DFT results

Calculations on Hf4TaN5 (space group I4/mmm) with LAK (remark: doubtful: it includes the strain energy of another functional's geometry) yield a formation energy of -1.6 eV per atom.
Calculations on platinum boride (Pt₄B₃) (space group C2/c, #15) with revTPSS (remark: doubtful: it includes the strain energy of another functional's geometry) yield a formation energy of -0.1 eV per atom.
With MACE-MPA-0 (machine-learned potential), we obtain for manganese aluminum carbide (Mn₂AlC₂) (space group Cmmm, #65) (remark: doubtful: it relaxed to a cell whose proportions differ from the given one's by over 8%) a formation energy of 0.2 eV per atom.
Calculations on barium palladium antimonide (BaPd₂Sb₂) (space group P4/mmm, #123) with PBEsol yield a formation energy of -0.7 eV per atom.
Calculations on lead hafnium niobium oxide (Pb₂HfNbO₆) (space group P4/mmm, #123) with WC (remark: doubtful: it includes the strain energy of another functional's geometry) yield a formation energy of -2.3 eV per atom.
With LDA, we obtain for CdGeAs2 (space group Aem2) (remark: doubtful: it includes the strain energy of another functional's geometry) a formation energy of 0.0 eV per atom. Measurements on CdGeAs2 (I-42d) find a formation enthalpy of -64.8 kJ/mol, or -0.168 eV/atom.
Calculations on Mg₂SmCr₉ intermetallic (space group P4/mbm, #127) with PBE yield a formation energy of 0.4 eV per atom.
With PBEsol, we obtain for LaVGe4 (space group F222) a formation energy of -0.1 eV per atom.
Calculations on ordered InTe₀.₅S₀.₅ (space group R3̄m, #166) with LDA yield a formation energy of -0.4 eV per atom.
With r2SCAN, we obtain for δ-tantalum nitride (space group Fm3̄m, #225) a formation energy of -1.0 eV per atom. Experiment gives TaN (hexagonal) a formation enthalpy of -251 kJ/mol (298 K).
Calculations on BiGaGe₂Te₅ (space group P3m1, #156) with SCAN (remark: doubtful: it includes the strain energy of another functional's geometry) yield a formation energy of -0.1 eV per atom.
Calculations on ordered AgGa₀.₅Al₀.₅O₂ (space group C2/m, #12) with SevenNet-l3i5 (machine-learned potential) yield a formation energy of -1.5 eV per atom.